{"formula": "BO adsorbed on Si-terminated PtSi(011) (axes b < a < c)", "xc": "r²SCAN+rVV10//rev-vdW-DF2", "remark": "the same calculation in rev-vdW-DF2 missed its lab check", "ΔE_form with BH3, H2O and H2 gases as the energy reference [eV]": -1.75}
{"formula": "gaseous AsCl2(NHMe)⁺", "case": "doublet, cation of: dichloro(methylamino)arsine", "xc": "ωB97X-D3(BJ)", "remark": "the ion is at best metastable", "As–Cl interatomic distance (central atom to ligand) [Å]": 2.120, "arsenic–nitrogen distance [Å]": 1.943, "Cl-As-Cl bond angle [degrees]": 102, "smallest Cl–As–N bond angle [degrees]": 93, "widest Cl–As–N angle [degrees]": 95}
{"formula": "S substituting for Co at the Σ9 (221)[1-10] symmetric tilt grain boundary in fluorite CoSi2", "case": "substituting for Co 0.6 Å from the boundary plane, one solute atom per 1.27 nm²", "xc": "DFT-r2SCAN", "remark": "not checked against measurements", "bulk-to-segregation-site energy difference for the solute, substitutional in bulk CoSi2 as reference (negative = exothermic segregation) [eV]": 0.02}
{"formula": "NiAl3", "sg": "Pnma, no. 62", "case": "nickel-on-aluminum-site plus aluminum monovacancy pair", "xc": "RPBE", "remark": "the same calculation in r2SCAN missed its lab check on diffusion in compounds; its lowest form is Ni vacancy plus 2 × Ni on Al's site", "effective defect formation energy in the stoichiometric compound at 300 °C [eV]": 2.12}
{"formula": "monoclinic HfO2", "sg": "P21/c", "case": "interstitial Cu, net spin 0 μB at charge +1 and 1 μB at charge 0", "xc": "DD-r²SCAN", "remark": "one charge is never the lowest (negative U)", "mass-weighted lattice relaxation ΔQ between the +1 and 0 charge states [amu^½ Å]": 3.09, "largest shift in atomic position between the relaxed +1 and 0 charge states [Å]": 0.18}
{"formula": "amorphous Al2O3 surface with an OH density of 7.2 nm⁻²", "case": "reaction [C2H3O2]* + MoCl5 → Cl* + [C2H3O2]MoCl4* at a full inhibitor layer of acetic acid (bound by AcOH + OH* → C2H3O2* + H2O; 5.4 per nm²), 1.11 nm² cell, gas at 10 Pa", "xc": "transition-state theory on r²SCAN+rVV10", "remark": "not checked against measurements; an unconfirmed saddle; one patch of a glass that a learned potential made; other bonds change too; the product can fall back, so it assumes a further step that takes 1 s; the reference layer relaxed to a lower form; the slab has a lower form; with estimated vibrations", "log10 of net reaction events per site per second at 250 °C, disregarding competing reactions": -14.1, "log10 of net reaction events per site per second at 400 °C, disregarding competing reactions": -14.4, "log10 of net reaction events per site per second at 550 °C, disregarding competing reactions": -14.6}
{"formula": "peroxide defect (q = +2) formed by hole self-trapping in amorphous In-Zn oxide with In:Zn = 1:2", "case": "on atoms within a few Å of an O site at the top of the valence band, originally bonded to Zn at 1.92 Å, Zn at 1.94 Å, In at 2.09 Å, Zn at 2.10 Å, Fermi level at the conduction band minimum, against the perfect film", "xc": "HSE06 (relaxed in HSE06)", "remark": "a learned potential made the glass; not checked against measurements, and a related check on crystals missed; one site in one model", "charged-state formation energy (q = +2) [eV]": 2.96}
{"formula": "paratellurite (TeO2)", "case": "Mo_Te center", "xc": "DFT-HSE06", "most positive thermodynamically stable charge state [e]": 2, "q_min (lowest stable charge state) [e]": -2}
{"formula": "gas-phase dissociation InCl3(NCMe) → InCl2(NCMe) + Cl", "case": "NCMe: acetonitrile", "xc": "ωB97M-V//ωB97X-D3(BJ)", "remark": "not checked against measurements", "BDE at 0 K [eV]": 4.00}
{"formula": "amorphous mixed oxide of indium, gallium and zinc in the atomic proportions 5:1:3", "case": "O atom (neighbours Zn at 1.95 Å (which has 4 O), Zn at 2.08 Å (5 O), In at 2.20 Å (5 O), In at 2.22 Å (6 O); 2.41 Å from the defect) at interstitial H (charge 0; as H on metal; nearest metals Zn at 1.8 Å, In at 2.0 Å, In at 2.7 Å, Zn at 2.9 Å and Zn at 3.6 Å)", "xc": "HSE06 on r²SCAN geometries", "remark": "a learned potential made the glass; the structure isn't a minimum in HSE06; this form is never the stable one in HSE06", "¹⁷O Fermi contact term [MHz]": -41.0, "smallest-magnitude principal value of the ¹⁷O hyperfine tensor [MHz]": -10.0, "principal ¹⁷O hyperfine coupling constant of intermediate magnitude [MHz]": -10.0, "¹⁷O hyperfine coupling Azz (largest-magnitude principal value) [MHz]": -102}
{"formula": "cation-codoped polar orthorhombic HfO2 containing Sc (6.25% of cation sites) and Nb (6.25% of cation sites)", "case": "stress-free, one quasi-random Hf28Sc2Nb2O64 cell", "xc": "r²SCAN+rVV10", "remark": "not checked against measurements", "average high-frequency dielectric constant ε∞": 4.85}
{"formula": "neutral Cl atom interacting with a neutral Se atom in vacuum", "case": "lowest electronic state found, relative to the separate atoms", "xc": "scalar-relativistic Hartree-Fock", "remark": "not checked against measurements", "pair interaction energy at an interatomic distance of 0.5 Å [eV]": 1145.1, "pair interaction energy at an interatomic distance of 0.6 Å [eV]": 630.3, "pair interaction energy at an interatomic distance of 0.7 Å [eV]": 377.2, "pair interaction energy at an interatomic distance of 0.8 Å [eV]": 242.3, "pair interaction energy at an interatomic distance of 0.9 Å [eV]": 161.4, "pair interaction energy at an interatomic distance of 1 Å [eV]": 107.9}
{"formula": "pristine (100) surface of TiN", "case": "reaction [C6H6N]* + Ru(dmbd)(CO)3 → [C6H6N]Ru(dmbd)(CO)2* + CO (Ru(dmbd)(CO)3 = tricarbonyl(2,3-dimethylbutadiene)ruthenium) at a full inhibitor layer of aniline (bound by aniline → C6H6N* + ½ H2; 4.5 per nm²), less one molecule per cell,, 1.78 nm² cell", "xc": "r²SCAN+rVV10", "remark": "an unconfirmed saddle", "Ru–N distance between the reacting atoms in the transition state [Å]": 2.32, "Ru–C distance between the reacting atoms in the transition state [Å]": 2.66}
{"formula": "gaseous Nb(OH)", "case": "name: hydroxoniobium", "xc": "ωB97M-V//ωB97X-D3(BJ)", "remark": "the triplet is spin-contaminated, so the true gap may differ much", "electronic energy difference (triplet minus quintet) [eV]": 0.36}
{"formula": "interstitial hydrogen near the SiO2-on-Si0.75Ge0.25(001) interface, Si0.75Ge0.25 strained to Si", "case": "6.8 Å into the Si0.75Ge0.25 from interface 2, bonded to 1 Ge + 1 Si at charge +1, bonded to 1 Si at charge -1", "xc": "DFT-HSE06", "remark": "one site in one model", "spin-only total magnetic moment of the supercell, charge state +1 [μ_B]": 0.00, "shortest bond length of the H atom, to Si, charge state +1 [Å]": 1.562, "IAO atomic charge of H for the defect in charge state +1 [e]": -0.12}
{"formula": "dissociation of adsorbed SiHI3 into adsorbed SiI3 and adsorbed H on the Si-terminated (021) surface of C49-TiSi2 (indexed with a < c < b)", "xc": "rev-vdW-DF2", "remark": "not checked against measurements; the surface itself rearranges; an adsorbate has partly split", "surface reaction energy ΔE, each adsorbate in its own cell [eV]": -1.10}